DFT results

## NpFe2 in #227
LDA results
net magnetic moment μ: 0.22 μB/atom
measured: saturation moment per atom = 0.867 μB (cubic Laves phase (MgCu2 type), magnetization)

## SrVSb2 in #166, on the lattice of SrZrSb2
revTPSS results
net magnetic moment μ: 0.41 μB/atom

## IrNi2Cu2 in #44
SCAN+rVV10 results
net magnetic moment μ: 0.32 μB/atom

## VNiGe in P-62m
BEEF-vdW results
net magnetic moment μ: 0.44 μB/atom

## Ir2Co5Ni3 in P3m1
PBEsol results
net magnetic moment μ: 1.08 μB/atom

## Hf5Mn4Co in #123, on the lattice of Hf5Ru4Co
LDA results
net magnetic moment μ: 0.24 μB/atom

## MoReS4 in P-6m2, at 1.5 GPa
r2SCAN+rVV10 results
net magnetic moment μ: 0.14 μB/atom

## LiY2RuO6 in #12
r2SCANh results
net magnetic moment μ: 0.30 μB/atom

## Ti2CrCN2 in Fmm2
MS-B86bl results
net magnetic moment μ: 0.00 μB/atom

## Mg4MnCd3S4Te4 in #8, +4.5% uniaxial strain along [010]
r2SCAN results
net magnetic moment μ: 0.31 μB/atom

## Dy2O2Se in #164
PBEsol results
net magnetic moment μ: 2.00 μB/atom

## Fe5Ni4Si3 in #44
optPBE-vdW results
net magnetic moment μ: 1.02 μB/atom

## IrCo5 in P-62m, +3.6% shear strain between [1-100] and [0001]
LDA (VWN) results
net magnetic moment μ: 1.23 μB/atom

## VSnTeS2Se in #8, on the lattice of NbSnTeS2Se
LDA results
net magnetic moment μ: 0.15 μB/atom

## CsKMoOF5 in #44, +2% biaxial strain in the (010) plane, other dimensions held
PBEsol results
net magnetic moment μ: 0.11 μB/atom

## PbCr2O5 in #11
PBEsol results
remark: not the ground state
net magnetic moment μ: 0.00 μB/atom